Simulation summary

formula; symmetry; theory; result
B9C2N9; R3m; DFT-r2SCAN; bulk modulus K 395 GPa
Tl5SrTiVS8; P2_12_12; DFT-HSE06; "calculated lowest direct bandgap 2.60 eV; calculated band-gap energy (incl. SOC) 2.46 eV"
Sc2ZrO5; Cmcm; r2SCAN, from the elastic constants; "longitudinal elastic wave velocity of the polycrystalline aggregate 7.97 km s⁻¹; S-wave velocity VS of the polycrystalline aggregate 4.06 km s⁻¹; ΘD (elastic) 565 K"
CdGa3SnP5 (232); P1; r2SCAN+rVV10; surface energy 0.9 J/m^2